Computed values

Within rev-vdW-DF2, an ordered monolayer of the amine C12H27N (R-NH2 → RNH2*, R = dodecyl) on bare Mo(110) (4.77 molecules per nm², 1 per cell) is found to have a number of gauche bonds in the tails of 0 per cell, a mean number of bonds to the surface of 1 per molecule and a bond length from the molecule's N to the surface's Mo of 2.34 Å. Within rev-vdW-DF2, an ordered monolayer of the phosphonic acid C11H25O4P (R-PO(OH)2 → RPO3H* + H*, R = 11-hydroxyundecyl, H* on a surface anion) on bare monoclinic WO3(001) (3.69 molecules per nm², 2 per cell) (remark: protons moved, so the layer isn't quite the equation's product) is found to have a number of gauche bonds in the tails of 0 per cell, a mean number of bonds to the surface of 1 per molecule and a mean bond length from the molecule's O to the surface's W of 2.18 Å. An ordered monolayer of the sulfonic acid C10H5F17O3S (R-SO3H → RSO3* + H*, R = 1H,1H,2H,2H-perfluorodecyl, H* on a surface anion) on bare (0001)-oriented α-Al2O3 substrate (2.56 molecules per nm², 1 per cell) was studied in rev-vdW-DF2, where its number of gauche bonds in the tails equals 0 per cell, its mean number of bonds to the surface equals 2 per molecule and its mean bond length from the molecule's O to the surface's Al equals 1.88 Å. An ordered monolayer of the alkyne C6H10 (Si-H* + R-C≡CH → Si-CH=CHR*, R = butyl) on Si(111) surface whose outermost atoms are each bonded to one terminal H (3.13 molecules per nm², 2 per cell) was studied in rev-vdW-DF2, where its number of gauche bonds in the tails equals 0 per cell, its mean number of bonds to the surface equals 1 per molecule and its mean bond length from the molecule's C to the surface's Si equals 1.88 Å. An ordered monolayer of the sulfonic acid C4H10O3S (R-SO3H → RSO3* + ½ H2, R = butyl) on (0001) face of bare ruthenium (3.17 molecules per nm², 1 per cell) was studied in rev-vdW-DF2, where its number of gauche bonds in the tails equals 0 per cell, its mean number of bonds to the surface equals 3 per molecule and its mean bond length from the molecule's O to the surface's Ru equals 2.21 Å. An ordered monolayer of the carboxylic acid C13H26O2 (R-COOH → RCOO* + ½ H2, R = dodecyl) on (0001) face of bare cobalt (3.81 molecules per nm², 1 per cell) was studied in rev-vdW-DF2, where its number of gauche bonds in the tails equals 0 per cell, its mean number of bonds to the surface equals 2 per molecule and its mean bond length from the molecule's O to the surface's Co equals 1.98 Å. An ordered monolayer of the alcohol C18H38O (R-OH → RO* + H*, R = octadecyl, H* on a surface anion) on clean Cu2O(111) surface (4.84 molecules per nm², 3 per cell) was studied in rev-vdW-DF2 (remark: a non-stoichiometric surface may be more stable; not every molecule is bonded to the surface; protons moved, so the layer isn't quite the equation's product; includes a rearrangement of the surface), where its number of gauche bonds in the tails equals 0 per cell, its mean number of bonds to the surface equals 0.67 per molecule and its mean bond length from the molecule's O to the surface's Cu equals 1.93 Å. Within rev-vdW-DF2, an ordered monolayer of the thiol C6H5F9S (R-SH → RS* + H*, R = 1H,1H,2H,2H-perfluorohexyl, H* on a surface anion) on clean monoclinic HfO2(-111) (3.44 molecules per nm², 3 per cell) (remark: protons moved, so the layer isn't quite the equation's product) is found to have a number of gauche bonds in the tails of 0 per cell, a mean number of bonds to the surface of 1.33 per molecule and a mean bond length from the molecule's S to the surface's Hf of 2.71 Å. An ordered monolayer of the carboxylic acid C12H24O2 (R-COOH → RCOO* + ½ H2, R = undecyl) on (111) face of bare copper (5.21 molecules per nm², 2 per cell) was studied in rev-vdW-DF2, where its number of gauche bonds in the tails equals 0 per cell, its mean number of bonds to the surface equals 2 per molecule and its mean bond length from the molecule's O to the surface's Cu equals 2.00 Å. Within rev-vdW-DF2, an ordered monolayer of the thiol C11H24OS (R-SH → RS* + H*, R = 11-hydroxyundecyl, H* on a surface anion) on clean anatase TiO2(101) surface (3.45 molecules per nm², 2 per cell) (remark: protons moved, so the layer isn't quite the equation's product) is found to have a number of gauche bonds in the tails of 0 per cell, a mean number of bonds to the surface of 1 per molecule and a mean bond length from the molecule's S to the surface's Ti of 2.60 Å. Within rev-vdW-DF2, an ordered monolayer of the thiol C10H5F17S (R-SH → RS* + H*, R = 1H,1H,2H,2H-perfluorodecyl, H* on a surface anion) on bare wurtzite ZnO(10-10) (2.98 molecules per nm², 1 per cell) is found to have a number of gauche bonds in the tails of 0 per cell, a mean number of bonds to the surface of 2 per molecule and a mean bond length from the molecule's S to the surface's Zn of 2.40 Å. An ordered monolayer of the thiol C11H24S (R-SH → RS* + ½ H2, R = undecyl) on bare Au(111) (3.92 molecules per nm², 2 per cell) was studied in rev-vdW-DF2 (remark: without the metal adatoms that real thiolates bind; without the herringbone reconstruction), where its number of gauche bonds in the tails equals 0 per cell, its mean number of bonds to the surface equals 2 per molecule and its mean bond length from the molecule's S to the surface's Au equals 2.47 Å. An ordered monolayer of the phosphonic acid C10H6F17O3P (R-PO(OH)2 → RPO3H* + ½ H2, R = 1H,1H,2H,2H-perfluorodecyl) on (111) face of bare silver (3.47 molecules per nm², 1 per cell) was studied in rev-vdW-DF2, where its number of gauche bonds in the tails equals 0 per cell, its mean number of bonds to the surface equals 3 per molecule and its mean bond length from the molecule's O to the surface's Ag equals 2.39 Å. Within rev-vdW-DF2, an ordered monolayer of the silanetriol C12H28O3Si (O-H* + R-Si(OH)3 → O-Si(OH)2R* + H2O, R = dodecyl) on 4H-SiC(0001), with one OH on each top Si atom (4.07 molecules per nm², 1 per cell) (remark: on the hexagonally stacked one of this polytype's two terraces; the silanes aren't cross-linked) is found to have a number of gauche bonds in the tails of 0 per cell, a mean number of bonds to the surface of 1 per molecule and a bond length from the molecule's Si to the surface's O of 1.65 Å. An ordered monolayer of the thiol C4H10S (R-SH → RS* + ½ H2, R = butyl) on (111) face of bare nickel (4.81 molecules per nm², 1 per cell) was studied in rev-vdW-DF2, where its number of gauche bonds in the tails equals 0 per cell, its mean number of bonds to the surface equals 3 per molecule and its mean bond length from the molecule's S to the surface's Ni equals 2.31 Å. An ordered monolayer of the alkyne C14H26 (Ge-H* + R-C≡CH → Ge-CH=CHR*, R = dodecyl) on (2×1) phase of H on Ge(100) with all dimers doubly occupied (one H per dimer atom) (3.13 molecules per nm², 1 per cell) was studied in rev-vdW-DF2, where its number of gauche bonds in the tails equals 0 per cell, its mean number of bonds to the surface equals 1 per molecule and its bond length from the molecule's C to the surface's Ge equals 1.96 Å.